Calculated properties

formula  symmetry  functional  computed electronic band gap [eV]
MgInBr3  Pnma  r2SCAN+rVV10  2.06